{"formula": "Cu (fcc) sigma-9 (221)[1-10] symmetric tilt boundary containing Ge", "case": "one solute atom per 0.77 nm²", "xc": "DFT (r2SCAN)", "remark": "this method missed its lab check", "segregation energy at the most stable site, relative to a substitutional site in bulk Cu (negative = favorable segregation) [eV]": -0.25}